{"compound": "amorphous gallium zinc oxide with an atomic Ga:Zn ratio of 1:1", "system": "Zn atom (bonded to 4 O and 1 H; to 4 O without the defect; 1.79 Å from the defect) at interstitial H (charge -1; as H on metal; nearest metals Zn at 1.7 Å, Zn at 1.8 Å, Zn at 2.3 Å, Zn at 2.4 Å and Zn at 2.7 Å)", "method": "HSE06 on r2SCAN geometries", "remark": "such values missed their lab check; a learned potential made the glass; usually not the lowest form at this charge; includes a lasting rearrangement of the glass", "⁶⁷Zn NMR quadrupolar coupling parameter C_Q [MHz]": 15.7}
{"compound": "amorphous indium zinc oxide with an atomic In:Zn ratio of 1:3", "system": "Zn atom (neighbours O at 1.95, 1.98, 1.99 and 2.07 Å; nearest metal Zn at 2.81 Å; 2.43 Å from the defect) at interstitial H (charge +1; as a hydroxyl; nearest metals Zn at 2.4 Å, Zn at 2.4 Å, Zn at 2.6 Å, In at 2.6 Å and In at 2.9 Å)", "method": "HSE06 on r2SCAN geometries", "remark": "such values missed their lab check; a learned potential made the glass; the sign means little, as η is near 1", "⁶⁷Zn NMR quadrupolar coupling parameter C_Q [MHz]": 24.4, "quadrupolar asymmetry parameter ηQ": 0.90}